Computed values

According to optPBE-vdW, tetragonal LaLuH₄ in P4/nmm, tetragonal (2 + 2 superlattice) has a volume per atom of 13 Å³/atom.